First-principles data

ωB97X-D3(BJ) gives the gas-phase reaction HfCpCl3 + Si(OOH)(OSiH3)3 → Hf(OOSi(OSiH3)3)CpCl2 + HCl (second reactant: a molecular model of a hydroperoxide; surface modeled: silica) (remark: the new group bends back onto the metal, which a surface may not allow) a length of the newly formed Hf–O bond in the first product of 2.03 Å, a Mayer bond index for the Hf-O bond formed in the first product of 0.81 and a q_Hf (Hirshfeld, product 1) of 0.58 e.
ωB97X-D3(BJ) predicts that the gas-phase reaction Hf(CH3O)3Cp + cyclo[OSiH2OSiH2] → Hf(OSiH2OSiH2OCH3)(CH3O)2Cp (second reactant: a molecular model of a siloxane ring of two Si; surface modeled: silica) has a Hf···O distance for the cleaved bond in the product of 3.62 Å, a product Mayer bond order for the broken hafnium–oxygen bond of 0.03, a Hf-O distance in the product (new bond) of 1.99 Å, a product Mayer bond order for the newly created Hf–O bond of 0.86, a Si-O distance in the product (new bond) of 1.64 Å and a product Mayer bond order for the newly created Si–O bond of 1.15.
B3LYP-D4/C-PCM predicts that the fourth transition state in the aqueous cleavage of the Hf-O bond of Hf(OH)3-OHf(OH)3 (a cluster model of HfO2) by HF2⁻ (no further explicit waters, etchant at 1 mol/L, a path on which the metal first binds the new group; at this point: Hf-O breaks) has an internuclear distance of the scissile Hf–O bond to the leaving group of 2.947 Å and a modulus of the imaginary frequency ωi of 113 cm⁻¹.
B3LYP-D4/C-PCM gives the second intermediate in the aqueous cleavage of the Hf-O bond of Hf(OH)3-OSi(OH)3 (a cluster model of a silicate of Hf) by HF (3 further explicit waters, etchant at 1 mol/L, a path on which the metal first binds the new group; at this point: with the bond whole and a new group other than water on the metal) an internuclear distance of the scissile Hf–O bond to the leaving group of 2.388 Å, a Hf-F bond length (entering group) of 2.016 Å and an angle between the newly formed bond and the leaving-group bond of 84 deg.
ωB97X-D3(BJ) gives the gas-phase reaction Hf(CH3O)3Cp + cyclo[OSiH2OSiH2OSiH2] → Hf(OSiH2OSiH2OSiH2OCH3)(CH3O)2Cp (second reactant: a molecular model of a siloxane ring of three Si; surface modeled: silica) a R_Hf–O (reacting bond in reactant 1) of 1.94 Å, a Hf-O Mayer BO (reacting bond, reactant 1) of 1.02, a q(Hf) (Hirshfeld, reactant 1) of 0.73 e, a length of the silicon–oxygen bond that reacts in the second reactant of 1.64 Å, a Mayer bond order of the reacting Si-O bond in the second reactant of 1.11 and a Hirshfeld charge of the reacting Si atom in the second reactant of 0.51 e.
ωB97X-D3(BJ) predicts that the gas-phase reaction Hf(CH3O)(MeCp)2(CH3) + cyclo[NHSiH2NHSiH2] → Hf(cyclo[NSiH2NHSiH2])(MeCp)2(CH3) + CH3OH (second reactant: a molecular model of a silazane ring of two Si; surface modeled: silicon nitride) has a R_Hf–O (reacting bond in reactant 1) of 1.95 Å, a Hf-O Mayer BO (reacting bond, reactant 1) of 1.03 and a q(Hf) (Hirshfeld, reactant 1) of 0.56 e.
ωB97X-D3(BJ) gives gaseous HfOCl⁻ (singlet, anion of: chlorooxohafnium) a d(Hf–O) of 1.768 Å, a d(Hf–Cl) of 2.448 Å and a Cl–Hf–O valence angle of 117 deg.
B3LYP-D4/C-PCM predicts that the first transition state in the aqueous cleavage of the Hf-O bond of Hf(OH)3-OZr(OH)3 (a cluster model of doped or mixed HfO2) by HF with H3O⁺ (3 further explicit waters, etchant at 1 mol/L, its parts already together, a path on which the metal first binds the new group; at this point: Hf-F forms) has an internuclear distance of the scissile Hf–O bond to the leaving group of 1.957 Å, a modulus of the imaginary frequency ωi of 146 cm⁻¹, a d(Hf–F) of the forming bond of 2.902 Å and an attack angle relative to the bond to the leaving group of 84 deg.
B3LYP-D4/C-PCM predicts that the first intermediate in the aqueous cleavage of the Hf-O bond of Hf(OH)3-OZr(OH)3 (a cluster model of doped or mixed HfO2) by H3PO4 (3 further explicit waters, etchant at 1 mol/L, a path on which the metal first binds the new group; at this point: with the bond whole and a new group other than water on the metal) has an internuclear distance of the scissile Hf–O bond to the leaving group of 2.028 Å.
B3LYP-D4/C-PCM predicts that the HfO2 model cluster Hf(OH)3-OHf(OH)3 at the second transition state of its hafnium–oxygen bond scission by H3PO4 in aqueous medium (3 further explicit waters, etchant at 1 mol/L, a path on which the metal first binds the new group; at this point: Hf-O breaks) has an internuclear distance of the scissile Hf–O bond to the leaving group of 3.461 Å and a modulus of the imaginary frequency ωi of 86 cm⁻¹.
B3LYP-D4/C-PCM gives the transition state in the aqueous cleavage of the Hf-O bond of Hf(OH)3-OZr(OH)3 (a cluster model of doped or mixed HfO2) by acid hydrolysis with H3O⁺ (3 further explicit waters, etchant at 1 mol/L, hydrolysis; at this point: Hf-O breaks) an internuclear distance of the scissile Hf–O bond to the leaving group of 3.148 Å and a modulus of the imaginary frequency ωi of 132 cm⁻¹.
ωB97X-D3(BJ) gives the gas-phase reaction HfCpCl3 + SiF(OH)(OSiH3)2 → Hf(OSiF(OSiH3)2)Cl3 + CpH (second reactant: a molecular model of a silanol beside a fluoride; surface modeled: silica) a length of the newly formed Hf–O bond in the first product of 1.92 Å, a Mayer bond index for the Hf-O bond formed in the first product of 1.07, a q_Hf (Hirshfeld, product 1) of 0.71 e, a H-C distance (new bond, second product) of 1.11 Å and a BO_Mayer(H–C) of the new bond in product 2 of 0.92.
B3LYP-D4/C-PCM gives the fifth transition state in the aqueous cleavage of the Hf-O bond of Hf(OH)3-OZr(OH)3 (a cluster model of doped or mixed HfO2) by H2O2 (keeping its O-O bond) (3 further explicit waters, etchant at 1 mol/L, a path on which the metal first binds the new group; at this point: Hf-O breaks) an internuclear distance of the scissile Hf–O bond to the leaving group of 2.919 Å and a modulus of the imaginary frequency ωi of 104 cm⁻¹.